Simulation summary

When Ca2BiNbO6 (space group P4/mmm, no. 123) is calculated with SevenNet-0 (machine-learned potential), the ΔEf is -2.11 eV/atom. When Mg2NiCd2Zn (space group F222, no. 22) is calculated with DFT-r2SCAN, the ΔEf is -0.11 eV/atom. When SnWO5 (space group Pmma, no. 51) is calculated with rev-vdW-DF2, the ΔEf is -1.87 eV/atom. When β-Zn2P2O7 is calculated with PW91 (remark: doubtful: it includes the strain energy of another functional's geometry), the ΔEf is -1.85 eV/atom. Measurements on Zn2P2O7 (C2/c) find a formation enthalpy of -600 kcal/mol (single crystal, 298.15 K). We ran PBE+U on KNi2O3 (space group C2/m, no. 12) and found that its ΔEf is -1.14 eV/atom. When SnPbSi2Ge4 (space group Pm) is calculated with DFT (LDA) (remark: doubtful: it includes the strain energy of another functional's geometry), the ΔEf is 0.14 eV/atom. When TaNbP2 (space group Imm2) is calculated with rVV10, the ΔEf is -0.88 eV/atom. When Co2NiSi6 (space group Immm, no. 71) is calculated with MACE-MPA-0 (machine-learned potential), the ΔEf is -0.47 eV/atom. We ran rSCAN on LaGa6 (space group Pm-3m) and found that its ΔEf is 0.19 eV/atom. When Co3PbN (space group Pm-3m, no. 221) is calculated with DFT-PBE (remark: doubtful), the ΔEf is 0.28 eV/atom. We ran MACE-MPA-0 (machine-learned potential) on cubic perovskite CaNbO3 (space group Pm-3m, no. 221) and found that its ΔEf is -2.80 eV/atom. When Hf2ZrMoC4 (space group C2/m, no. 12) is calculated with DFT (LDA) (remark: doubtful: it includes the strain energy of another functional's geometry), the ΔEf is -0.73 eV/atom. When Ta4MoS8 (space group P-3m1, no. 164) is calculated with DFT-PBE (remark: doubtful: it includes the strain energy of another functional's geometry), the ΔEf is -0.98 eV/atom. We ran DFT-PBEsol on Pb2ZrTiO6 (space group R3m, no. 160) and found that its ΔEf is -2.45 eV/atom. We ran MS2 on Ta2PSbS2 (space group Cm, no. 8) (remark: doubtful: it includes the strain energy of another functional's geometry) and found that its ΔEf is -0.58 eV/atom. When ordered Si0.5Sn0.5 (space group R-3m, no. 166) is calculated with DFT (LDA) (remark: doubtful: it includes the strain energy of another functional's geometry), the ΔEf is 0.21 eV/atom. When Zr2Mo3C3Sn2 (space group P3m1, no. 156) is calculated with rev-vdW-DF2, the ΔEf is 0.45 eV/atom. We ran MACE-MPA-0 (machine-learned potential) on Bi2TiAlO6 (space group Amm2, no. 38) and found that its ΔEf is -2.20 eV/atom. When Co6Sn4C (space group P63/mmc, no. 194) is calculated with DFT-PBE, the ΔEf is -0.10 eV/atom. We ran DFT-PBEsol on monoclinic K2SnCl6 and found that its ΔEf is -1.55 eV/atom. Measurements on K2SnCl6 (Fm-3m) find a formation enthalpy of -1.748 eV/atom (single crystal, 298 K). We ran DFT-PBE on SmMn3FeSi (space group P6/mmm) and found that its ΔEf is -0.12 eV/atom. We ran DFT (LDA) on Cu2InGaO4 (space group P-3m1, no. 164) and found that its ΔEf is -1.36 eV/atom. When SnVH3 (space group Cmcm, no. 63) is calculated with DFT-PBE, the ΔEf is 0.26 eV/atom. We ran DFT-PBE on ordered Ge0.5Si0.5O2 (space group F-43m, no. 216) and found that its ΔEf is -2.04 eV/atom. When BiMnO3 (space group P4mm, no. 99) is calculated with DFT-PBEsol, the ΔEf is -1.47 eV/atom. When Ta3WC4 (space group C2/m, no. 12) (C2/m ordering, 46% unlike pairs) is calculated with RPBE (remark: doubtful: it includes the strain energy of another functional's geometry), the ΔEf is -0.43 eV/atom. We ran PET-OMat-S (machine-learned potential) on ordered MoSe0.5Te1.5 (space group P3m1, no. 156) (remark: doubtful: it includes the strain energy of another functional's geometry) and found that its ΔEf is -0.35 eV/atom. When Rb2Sn2Cl3I3 (space group Pmmm, no. 47) is calculated with PET-OMat-S (machine-learned potential), the ΔEf is -1.27 eV/atom. We ran WC on NaAgAs (space group P63/mmc, no. 194) (remark: doubtful: it includes the strain energy of another functional's geometry) and found that its ΔEf is -0.14 eV/atom. We ran DFT-r2SCAN on Cs4PtPd (space group R-3m, no. 166) and found that its ΔEf is -0.03 eV/atom. We ran DFT-PBE on InBNP (space group P3m1, no. 156) and found that its ΔEf is -0.11 eV/atom. When HgRuP2 (space group R3m) is calculated with DFT-r2SCAN, the ΔEf is 0.09 eV/atom.